First-principles data

- In-Ga-O in the amorphous phase (In:Ga at. ratio 1:1), O atom (bonded to 4 In; 2.80 Å from the defect) at an O vacancy holding two H (charge +2; as one H on metal and a hydroxyl; the missing O was bonded to 1 In and 2 Ga; nearest metals Ga at 1.8 Å, Ga at 1.9 Å, In at 2.4 Å, Ga at 3.4 Å and In at 3.8 Å): LAK on r²SCAN geometries (remark: such values missed their lab check; a learned potential made the glass) quadrupole coupling C_Q of ¹⁷O 1.94 MHz
- bare monoclinic HfO2(-111), ligand transfer O* + PCl3 → O-PCl2* + Cl*, which hands Cl to a top Hf atom (originally bonded to 6 O), 1.31 nm² cell: RPBE//r²SCAN+rVV10 (remark: not checked against measurements; the ligand ends on another atom) reaction energy (from the separated reactants to the product) -1.11 eV, reaction energy (from the separated reactants to the product, at the best site found) -1.06 eV